{"formula": "Si: the Si(001) surface with 3 Ge and 1 Si added, structure c993c0", "xc": "PBEsol", "energy change from the start [eV]": -1.51}
{"formula": "HfO2: the (−111) surface of monoclinic HfO2 with 1 Cl, 1 O and 3 H added, structure 053d66", "xc": "PBEsol", "energy change from the start [eV]": -4.87}